DFT results

At the r2SCAN ΔSCF level, As on Si's site next to C on Si's site in alpha-quartz SiO2 (P3221) (charge +1, atom: C with 3 O at 1.28 to 1.29 Å, part of the defect) (remark: such values missed their lab check) shows a core-level C 1s binding-energy shift (relative to C on Si's site at charge 0) of 0.92 eV, an initial-state part of the C 1s shift (relative to C on Si's site at charge 0) of 1.07 eV and a final-state (screening) part of the C 1s shift (relative to C on Si's site at charge 0) of -0.15 eV.